DFT results

SevenNet-0 (machine-learned potential) predicts that a neutral Au-on-La antisite in La2Rh3AuGa4 in P-4m2 (30-atom cell, from the pure elements) has a formation energy of 3.06 eV.